Computed values

r2SCAN+rVV10 predicts that a C atom (bonded to H, 2 C and Ru; one of 10 alike) of intact adsorbed RuCp2 on clean surface of Al2O3 in the amorphous phase (coverage 0.90 per nm²) (remark: one small patch, and a learned potential made the glass; a bond of the surface opens) has a d(C–H) of 1.08 Å, a smallest bonded C–C distance of 1.42 Å, a longest C-C bond distance of 1.43 Å, a d(C–Ru) of 2.21 Å and a Δz above the uppermost heavy atom of the adsorbate-free surface of 1.7 Å. r2SCAN+rVV10 predicts that a C atom (bonded to H and 2 C, and to Cu of the surface) of intact adsorbed hexafluoroacetylacetone (enol) on clean (111) surface of Cu2O (coverage 0.81 per nm²) (remark: another termination may be more stable; the surface is metastable, as it has a lower form; includes a rearrangement of the slab; at best metastable, as a reacted form is lower) has a d(C–H) of 1.09 Å, a smallest bonded C–C distance of 1.44 Å, a longest C-C bond distance of 1.53 Å, a C(adsorbate)-Cu(surface) bond distance of 1.99 Å and a Δz above the uppermost heavy atom of the adsorbate-free surface of 1.2 Å. r2SCAN+rVV10 predicts that a C atom (in C12H14O3Y; bonded to H, O, 2 C and Y) of the adsorbed product of the step O-Y(MeCp)2* + O3 → O-Y(MeCp)(MeCpO3)* (earlier: Y(MeCp)3 binds at O-H and loses MeCp as MeCpH) on α-cristobalite SiO2(101) surface with 4.9 single silanol groups per nm² (coverage 0.61 per nm²) (remark: the product may have lower forms) has a d(C–H) of 1.09 Å, a d(C–O) of 1.45 Å, a smallest bonded C–C distance of 1.51 Å, a longest C-C bond distance of 1.57 Å, a d(C–Y) of 3.03 Å and a Δz above the uppermost heavy atom of the adsorbate-free surface of 1.2 Å. r2SCAN+rVV10 predicts that a C atom (bonded to 3 H and C; 2.3 Å above the adsorbate-free surface's top heavy atom; one of 3 alike) of intact adsorbed Hf(NEtMe)4 on In2O3(111) (bixbyite, clean surface) (coverage 0.56 per nm²) has a d(C–H) of 1.09 Å and an interatomic distance between bonded C atoms of 1.52 Å. r2SCAN+rVV10 predicts that a C atom (bonded to 3 H and C; C-C 1.52 Å) of intact adsorbed SiH3(NiPr2) on bare GaN(10-10) (coverage 1.01 per nm²) (remark: at best metastable, as a reacted form is lower) has a d(C–H) of 1.09 Å and a Δz above the uppermost heavy atom of the adsorbate-free surface of 2.9 Å. r2SCAN+rVV10 gives a C atom (in C2H5; bonded to 2 H and C, and to Ge of the surface) of reacted AlEt3 (split into C4H10Al (on Ge) and C2H5 (on Ge)) on unpassivated germanium (100) in the p(2×2) tilted-dimer structure (coverage 0.78 per nm²) (remark: other products may be lower) a d(C–H) of 1.09 Å, an interatomic distance between bonded C atoms of 1.52 Å, a C(adsorbate)-Ge(surface) bond distance of 1.98 Å and a Δz above the uppermost heavy atom of the adsorbate-free surface of 1.5 Å. r2SCAN+rVV10 gives a C atom (in C2H5Ga; bonded to 3 H and C) of reacted GaEt3 (split into C2H5Ga (on Ir) and 2 × C2H5 (on Ir)) on bare Ir(111) (coverage 0.98 per nm²) (remark: other products may be lower) a d(C–H) of 1.09 Å, an interatomic distance between bonded C atoms of 1.53 Å and a Δz above the uppermost heavy atom of the adsorbate-free surface of 4.2 Å. r2SCAN+rVV10 gives a C atom (bonded to 3 H and C; one of 4 alike) of intact adsorbed Hf(NEtMe)4 on clean (100) surface of TiN (coverage 0.56 per nm²) a d(C–H) of 1.09 Å, an interatomic distance between bonded C atoms of 1.52 Å and a Δz above the uppermost heavy atom of the adsorbate-free surface of 4.2 Å. r2SCAN+rVV10 gives a C atom (bonded to 3 H and N; one of 6 alike) of intact adsorbed ZrCp(NMe2)3 on monoclinic HfO2(-111) fluorinated to 18.3 F atoms/nm² (coverage 0.76 per nm²) (remark: the surface is metastable, as it has a lower form; partly dissociated, with a bond stretched by over 18%; a bond of the surface opens) a d(C–H) of 1.09 Å, a d(C–N) of 1.48 Å and a Δz above the uppermost heavy atom of the adsorbate-free surface of 2.0 Å. r2SCAN+rVV10 gives a C atom (bonded to 3 H and C; one of 2 alike) of intact adsorbed acetone on clean (-111)-oriented monoclinic ZrO2 surface (coverage 0.75 per nm²) (remark: a bond of the surface opens) a d(C–H) of 1.09 Å, an interatomic distance between bonded C atoms of 1.52 Å and a Δz above the uppermost heavy atom of the adsorbate-free surface of 2.3 Å. r2SCAN+rVV10 predicts that a C atom (in C2H5; bonded to 2 H and C, and to Si of the surface) of reacted C2H6 (split into C2H5 (on Si) and H (on N)) on adsorbate-free β-Si3N4(0001) (coverage 0.67 per nm²) (remark: the surface is metastable, as it has a lower form; other products may be lower) has a d(C–H) of 1.09 Å, an interatomic distance between bonded C atoms of 1.53 Å, a C(adsorbate)-Si(surface) bond distance of 1.87 Å and a Δz above the uppermost heavy atom of the adsorbate-free surface of 1.5 Å. r2SCAN+rVV10 predicts that a C atom (in C6H5CoO; bonded to H, 2 C and Co; one of 5 alike) of the adsorbed product of the step CoCp(CO)2 → Co(C5H5)(CO)* + CO* on bare Ni(111) (coverage 1.20 per nm²) (remark: the product may have lower forms) has a d(C–H) of 1.08 Å, a smallest bonded C–C distance of 1.42 Å, a longest C-C bond distance of 1.43 Å, a d(C–Co) of 2.10 Å and a Δz above the uppermost heavy atom of the adsorbate-free surface of 3.1 Å. r2SCAN+rVV10 predicts that a C atom (in C8H13Pt; bonded to H and 2 C; C-C 1.37 to 1.45 Å) of reacted Pt(MeCp)Me3 (split into C8H13Pt (on Ge and Si) and CH3 (on Si)) on clean Si0.5Ge0.5(100)-p(2×2) with buckled dimers (coverage 0.82 per nm²) (remark: one random arrangement of the alloy; other products may be lower) has a d(C–H) of 1.08 Å and a Δz above the uppermost heavy atom of the adsorbate-free surface of 2.2 Å. r2SCAN+rVV10 gives a C atom (in C5H5Ru; bonded to H, 2 C and Ru; one of 5 alike) of the adsorbed product of the step RuCp2 → Ru(C5H5)* + C5H5* on bare Ta(110) (coverage 0.81 per nm²) (remark: the product may have lower forms) a d(C–H) of 1.08 Å, a smallest bonded C–C distance of 1.42 Å, a longest C-C bond distance of 1.43 Å, a d(C–Ru) of 2.31 Å and a Δz above the uppermost heavy atom of the adsorbate-free surface of 3.8 Å. r2SCAN+rVV10 predicts that a C atom (bonded to H, 2 C and Hf, and to W of the surface) of intact adsorbed HfCp(NMe2)3 on bare (110)-oriented tungsten surface (coverage 0.88 per nm²) (remark: partly dissociated, with a bond stretched by over 18%) has a d(C–H) of 1.09 Å, an interatomic distance between bonded C atoms of 1.49 Å, a d(C–Hf) of 2.88 Å, a C(adsorbate)-W(surface) bond distance of 2.17 Å and a Δz above the uppermost heavy atom of the adsorbate-free surface of 2.4 Å.